{"formula": "gas-phase dissociative electron attachment e⁻ + ZnH(iPr) → ZnH + iPr⁻", "xc": "ωB97M-V//ωB97X-D3(BJ)", "remark": "not checked against measurements", "thermodynamic threshold energy at 0 K [eV]": 2.93}
{"formula": "free-standing (100) slab of polar orthorhombic (Pca21) HfO2 with 6 cation layers", "case": "polar axis along [001], (2×1) surface cell, no adsorbates", "xc": "r2SCAN+rVV10", "remark": "not checked against measurements", "average bond length d_avg in cation layer 1 from the surface (mean of both sides of the slab) [Å]": 2.046, "average bond length d_avg in cation layer 2 from the surface (mean of both sides of the slab) [Å]": 2.108, "average bond length d_avg in cation layer 3 from the surface (mean of both sides of the slab) [Å]": 2.121}
{"formula": "amorphous phase of InGaZnO4 (3 K/ps quench)", "case": "O atom (bonded to 2 In, 1 Ga and 1 Zn at 1.85 to 2.19 Å), defect-free quenched configuration #8", "xc": "LAK on r2SCAN geometries", "remark": "such values missed their lab check; a learned potential made the glass", "¹⁷O C_Q [MHz]": 2.13}
{"formula": "BPSG with an atomic ratio B:P:Si = 3:2:14 (modeled as Si28B6P4O75)", "case": "reaction P-O + HF → P-F + H-O of one molecule with one P-O bond, at the transition state for a representative 1.56 Å P–O bond, attacked P coordinated by 4 O, leaving O by 1 P and 1 Si at 134° to the bond", "xc": "r2SCAN+rVV10", "remark": "the glass is a bond-switching model; the highest of 2 saddles; the H passes by way of another atom; a higher saddle may lie on the way", "wavenumber of the imaginary mode with the remaining glass immobilised [cm-1]": 787, "internuclear distance r between the attacked phosphorus and the leaving oxygen [Å]": 2.18, "distance between the attacked P and the F of the molecule [Å]": 1.54, "F–H distance (F from the molecule, H the transferred atom) [Å]": 2.68, "distance d(O–H) between the leaving and transferred atoms [Å]": 1.25}
{"formula": "non-crystalline In-Ga oxide of metal composition In:Ga = 1:1", "case": "In atom (bonded to 5 O; 3.91 Å from the defect) at an O vacancy (charge 0; the missing O was bonded to 4 In; nearest metals In at 1.7 Å, In at 2.1 Å, In at 2.5 Å, In at 2.6 Å and Ga at 3.8 Å)", "xc": "LAK on r2SCAN geometries", "remark": "such values missed their lab check, which had only other elements; a learned potential made the glass; includes a lasting rearrangement of the glass", "¹¹⁵In quadrupole coupling C_Q (eQV_zz/h) [MHz]": -257}
{"formula": "amorphous SiO2 surface with an OH density of 4.1 nm⁻²", "case": "reaction [C6H4N3]* + MoO2Cl2 → Cl* + [C6H4N3]MoO2Cl at a full inhibitor layer of benzotriazole (bound by benzotriazole + OH* → C6H4N3* + H2O; 2.1 per nm²), surface cell area 1.45 nm², p = 10 Pa", "xc": "transition-state theory on optB88-vdW//r2SCAN+rVV10", "remark": "not checked against measurements; an unconfirmed saddle; one patch of a glass that a learned potential made; the slab has a lower form; with estimated vibrations", "log10 of the site-normalized net reaction rate in s⁻¹ at 250 °C, with competing channels neglected": -2.6, "log10 of the site-normalized net reaction rate in s⁻¹ at 400 °C, with competing channels neglected": -1.8, "log10 of the site-normalized net reaction rate in s⁻¹ at 550 °C, with competing channels neglected": -1.5}
{"formula": "W (110), bare", "case": "reaction ZrCp(NMe2)3 → Zr(C5H5)(NMe2)2* + NMe2* (ZrCp(NMe2)3 = (cyclopentadienyl)tris(dimethylamido)zirconium), cell footprint 1.13 nm²", "xc": "optB88-vdW//r2SCAN+rVV10", "remark": "r2SCAN+rVV10 missed its lab check on barriers; crowded by its periodic images; the adsorbed molecule has a nearly broken bond", "activation energy E_a referenced to the adsorbed state [eV]": 0.84}
{"formula": "amorphous Si3N4 surface with 4.3 NH2 nm⁻² and 4.3 NH nm⁻²", "case": "reaction N-H* + Hf(MeCp)2Me(OMe) → N-Hf(MeCp)2(OMe)* + CH4 (Hf(MeCp)2Me(OMe) = methoxo(methyl)bis(methylcyclopentadienyl)hafnium) at a full inhibitor layer of acetic acid (bound by AcOH + NH2* → C2H3O2* + NH3; 4.3 per nm²), surface cell area 1.16 nm², p = 10 Pa", "xc": "transition-state theory on rev-vdW-DF2//r2SCAN+rVV10", "remark": "not checked against measurements; a spectator ligand has slipped on or left its metal; its edge-sharing tetrahedra may be unusually reactive; one patch of a glass that a learned potential made; the slab has a lower form; with estimated vibrations", "decadic logarithm of the rate coefficient in s⁻¹ for reaction out of the adsorbed state at 250 °C": -15.0}
{"formula": "P42/nmc Hf0.5Zr0.5O2 containing 3.12 cation% La, 3.12 cation% Ga and compensating vacancies on 1.56% of O sites", "case": "zero pressure, one Hf15Zr15LaGaO63 SQS", "xc": "r2SCAN+rVV10", "remark": "not checked against measurements", "shortest edge length of the pseudo-cubic unit cell [Å]": 5.079, "intermediate pseudocubic lattice constant [Å]": 5.090, "long-axis lattice parameter of the pseudocubic cell [Å]": 5.187}
{"formula": "zinc-blende GaAs", "sg": "F-43m", "case": "As on Ga's site next to a vacancy of Ga, in its lowest form at each charge", "xc": "HSE06", "defect relaxation volume for q = 0 [Å³]": -12.8, "min. slope of formation energy vs. (001) biaxial tensile strain across orientational variants of the defect, charge 0 [meV/%]": 60, "largest (most positive or least negative) strain derivative of the formation energy among defect orientations, (001) biaxial tension, q = 0 [meV/%]": 70, "strain sensitivity of the defect formation energy under [110] uniaxial tensile stress, signed minimum over orientations (q = 0) [meV/%]": 6, "rate of change of the formation energy with uniaxial-stress tensile strain along [110], q = 0, highest value over orientations [meV/%]": 56}
{"formula": "H-passivated Si(111)", "case": "reaction SnCl4(g) + H* → SnCl3* + HCl(g) (exchange with a surface group; the two bonds swap partners) at a surface Si atom, calculated in a cell of 1.15 square nanometers", "xc": "HSE06-D3(BJ)//r2SCAN+rVV10 with a ωB97M-V cluster correction", "remark": "not checked against measurements", "energy change on reactant adsorption (adsorbed minus separated) [eV]": -0.44}
{"formula": "surface reaction cyclo[C(CH2CH3)(SiCl2)CHCHCHCH]* → cyclo[C(CH2CH3)(SiCl)CHCHCHCH]* + Cl* over the Si-terminated (111) plane of NiSi2", "xc": "r2SCAN+rVV10//rev-vdW-DF2", "remark": "not checked against measurements", "Δ_rE for separately adsorbed species [eV]": -0.26}
{"formula": "the gas-phase ligand exchange Pt(CH3)3Cp + AlH3 → PtH(CH3)3 + AlH2Cp", "xc": "PBE0-D3(BJ)//ωB97X-D3(BJ)", "remark": "not checked against measurements; one step's saddle wasn't found in DFT", "H(TS) − ΣH(isolated starting reactants) at 298 K for step 1 of 2 on the singlet path [kJ/mol]": -2.1}
{"formula": "reaction of adsorbed TaCl2 with adsorbed H to form adsorbed TaCl and adsorbed HCl on the Al-terminated (110) facet of Al3Ta", "xc": "RPBE//rev-vdW-DF2", "remark": "this method puts whole depositions too far uphill", "Δ_rE for separately adsorbed species [eV]": 1.39}
{"formula": "MeNH2 adsorbed on bare Ir(111)", "case": "non-dissociative adsorption, θ = 0.98 nm⁻²", "xc": "r2SCAN+rVV10", "deformation energy of the substrate [eV]": 0.07, "adsorbate distortion energy [eV]": 0.03, "adsorbate-surface interaction energy relative to the deformed fragments [eV]": -1.76, "nonlocal dispersion component of E_ads [eV]": -0.31}
{"formula": "molybdenum (Mo)", "sg": "Im-3m", "case": "Pb substituting for Mo at the unstable stacking fault for 1/2[1-11] slip on (110)", "xc": "PBEsol on r2SCAN geometries", "remark": "not checked against measurements", "segregation energy at the site closest to the fault plane (negative = bound) [eV]": -0.939}